Q: What does PBE give for the (11-20) PbSe2Sn surface (space group #166) (film thickness 8.7 Å)?
A: The mean nearest-neighbour distance is 2.814 Å, the vertical distance between the film's topmost and bottommost nuclei is 6.557 Å and the minimum nearest-neighbour distance is 2.782 Å.

Q: What does PBEsol give for a Sb-for-Si substitution in monoclinic lanthanum oxyorthosilicate (1 out of 4)?
A: The net spin magnetisation per cell is 1 Bohr magnetons and the maximum site-projected spin moment is 0.231 Bohr magnetons.

Q: What does HSEsol give for a sheet of BiSbSe3 (space group R3m) (3 layers) (remark: doubtful)?
A: The VBM depth below vacuum is 5.57 eV.

Task: estimate the r2SCAN result for a Ru-for-Co substitution in CoNiSi6Ti (space group #156) (1 out of 4).
Answer: D(E) averaged from about 0.4 eV below to about 0.4 eV above E_F 0.277 states/eV per atom

Task: estimate the PBEsol result for Al3As3Ga2P2 (space group #44).
Answer: ΔH_f -0.42 eV per atom

Task: estimate the PET-OMat-S (machine-learned potential) result for Na6S2Se2Zn (space group #36).
Answer: ΔH_f -1.04 eV per atom

Q: What does HSE06 give for the (001) rock-salt cadmium sulfide surface (space group #225) (film thickness 16.2 Å)?
A: The calculated energy gap is 1.18 eV.
As measured, bulk CdS (phase not stated) has a band gap of 2.4 eV (direct, bulk).

Task: estimate the MACE-MPA-0 (machine-learned potential) result for Gd substituting for La in hexagonal La2O3 (space group P-3m1) (1 in 12).
Answer: substitution energy 0.12 eV

Task: estimate the PBE result for MoNbS4 (space group #187).
Answer: D(E) averaged from about 0.4 eV below to about 0.4 eV above E_F 0.364 states/eV per atom

Q: What does MACE-MPA-0 (machine-learned potential) give for neutral interstitial C in Al9Nb2Ti (space group #12) (36-atom supercell, elemental reference states)?
A: The energy of formation is 0.56 eV.

Q: What does LDA (VWN) give for the (100) surface of GaSb (space group I-4m2) (16.3 Å film)?
A: The calculated energy gap is 0.00 eV.
Experimentally, bulk GaSb (sphalerite, F-43m) has a band gap of 0.72 eV.

Q: What does SCAN give for a neutral Si vacancy (next to 4 C) in Si5C3 (space group P1) (32-atom cell)?
A: The D(E) averaged from about 0.4 eV below to about 0.4 eV above E_F is 0.092 states/eV per atom.

Task: estimate the PBE result for the (100) GePt2Si surface (space group #31) (film thickness 7.3 Å) (remark: doubtful: it includes the strain energy of another functional's geometry).
Answer: surface energy per unit area 1.39 J/m^2

Task: estimate the SCAN result for the (010) surface plane of MgGeAs2 (magnesium germanium arsenide) (space group #33) (film thickness 4.2 Å).
Answer: VBM depth below vacuum 5.61 eV

Task: estimate the r2SCAN result for the (001) surface of rock-salt ScS (space group Fm-3m) (10.3 Å film) (remark: doubtful: it includes the strain energy of another functional's geometry).
Answer: surface energy per unit area 0.59 J/m^2

Task: estimate the PBE result for the (010) Al2As3Ga surface (space group #44) (film thickness 18.1 Å) (remark: doubtful: it includes the strain energy of another functional's geometry).
Answer: surface energy per unit area 0.73 J/m^2

Task: estimate the PBE result for Li2TaNbO6 (space group C2).
Answer: atomic volume 12.5 Å³/atom

Task: estimate the PBE result for the (11-20) surface plane of YCoO3 (yttrium cobaltite) (space group #167) (film thickness 5.3 Å).
Answer: E_vac − E_CBM 4.53 eV

Task: estimate the LDA result for the (100) SSeTe4Y4 surface (space group #44) (film thickness 8.9 Å).
Answer: E_vac − E_CBM 3.88 eV

Q: What does WC give for CsGe2I6K (space group #160) (remark: doubtful: it includes the strain energy of another functional's geometry)?
A: The alloy formation enthalpy from the R3m parent compounds CsGeI3 and KGeI3 is 0.481 meV atom⁻¹.

Q: What does PBEsol give for B3H3K (space group #225)?
A: The static relative permittivity is 5.2.

Q: What does SevenNet-l3i5 (machine-learned potential) give for the (010) surface of Ga5P4As (space group Cm) (7.8 Å film)?
A: The surface energy per unit area is 0.67 J/m^2.

Task: estimate the PET-MAD-S 1.6 (machine-learned potential) result for AuF5Li2 (space group #63).
Answer: ΔH_f -2.13 eV per atom

Task: estimate the PBE result for the (100) GeO4Si surface (space group #65) (film thickness 12.3 Å).
Answer: surface energy per unit area 0.95 J/m^2